Calculated properties

| Compound | System | Functional | Remark | Principal ⁴³Ca hyperfine coupling smallest in magnitude [MHz] | ⁴³Ca principal hyperfine constant A2 (middle in magnitude) [MHz] | ⁴³Ca hyperfine tensor eigenvalue of largest absolute value [MHz] |
|---|---|---|---|---|---|---|
| beta-Ga2O3 | Ca–H defect pair (Ca_{Ga}–H_{i}), charge +1, spin 1/2, on the Ga site with 6 O at a mean 2.00 Å, about C1 symmetry, nucleus: Ca with 6 O at 2.14 to 2.31 Å, part of the defect, 2.31 Å from the atom with the most spin | DFT-HSE06 | the isotropic part lacks core polarization | 1.20 | 2.65 | 2.75 |